Calculated properties

* Sr2CoCuP2 (P-6m2, no. 187), (11-20) slab, thickness t = 3.9 Å: DFT (r2SCAN) mean distance to the closest neighbouring atom 2.434 Å, slab thickness d between the centres of the outermost atoms 2.098 Å, minimum nearest-neighbour distance 2.145 Å
* ZnMoF6 (R-3, no. 148), (11-20) slab, thickness t = 10.4 Å: DFT (r2SCAN) mean distance to the closest neighbouring atom 1.925 Å, slab thickness d between the centres of the outermost atoms 9.697 Å, minimum nearest-neighbour distance 1.863 Å
* Hf2ZnSi, film, in (010) orientation,, ~9 Å thick, indexed on the ordered crystal's axes, outermost Zn replaced by Hg: DFT (PBEsol) mean distance to the closest neighbouring atom 2.592 Å, height difference Δz between the highest and lowest atoms 8.454 Å, nearest-neighbor distance between a substituted site and the rest of the film 2.829 Å
* Cs2AgRhF6 (Fm-3m), (110) surface, 12.4 Å film: hybrid DFT (HSE06) mean distance to the closest neighbouring atom 2.228 Å, slab thickness d between the centres of the outermost atoms 11.97 Å, minimum nearest-neighbour distance 1.940 Å
* AuAl (P4/nmm, no. 129), (110) slab, thickness t = 10.0 Å: DFT (r2SCAN) mean distance to the closest neighbouring atom 2.594 Å, slab thickness d between the centres of the outermost atoms 7.756 Å, minimum nearest-neighbour distance 2.572 Å
* TaGaOCl4 (C2, no. 5), two-dimensional (2D) nanosheet, 3 layers thick: r²SCAN+rVV10 mean distance to the closest neighbouring atom 2.296 Å, height difference Δz between the highest and lowest atoms 15.04 Å, average interlayer spacing 5.814 Å
* Ca2Pt2Pd2P3 (I-4m2, no. 119), (100) slab, thickness t = 8.2 Å: DFT (PBEsol) mean distance to the closest neighbouring atom 2.459 Å, slab thickness d between the centres of the outermost atoms 6.519 Å, minimum nearest-neighbour distance 2.244 Å
* Pt6Pd5Ga (Immm), (001) surface, 5.8 Å film: DFT (r2SCAN) mean distance to the closest neighbouring atom 2.692 Å, slab thickness d between the centres of the outermost atoms 4.048 Å, minimum nearest-neighbour distance 2.641 Å
* discandium carbide (R-3m, no. 166), (10-11) slab, thickness t = 14.1 Å: DFT (r2SCAN) mean distance to the closest neighbouring atom 2.234 Å, slab thickness d between the centres of the outermost atoms 12.69 Å, minimum nearest-neighbour distance 2.153 Å
* YZn2Ge2 (Cmcm, no. 63), (001) slab, thickness t = 7.9 Å: DFT (r2SCAN) mean distance to the closest neighbouring atom 2.603 Å, slab thickness d between the centres of the outermost atoms 6.259 Å, minimum nearest-neighbour distance 2.439 Å
* MoPt3Pd3, (0001) film, about 9 Å thick (on the ordered crystal's own axes), with Cu for the outermost Pd: DFT (PBEsol) mean distance to the closest neighbouring atom 2.628 Å, height difference Δz between the highest and lowest atoms 6.664 Å, nearest-neighbor distance between a substituted site and the rest of the film 2.626 Å
* Sc2CuGa2 (P4/mbm, no. 127), (100) slab, thickness t = 6.4 Å: DFT (r2SCAN) mean distance to the closest neighbouring atom 2.609 Å, slab thickness d between the centres of the outermost atoms 5.300 Å, minimum nearest-neighbour distance 2.469 Å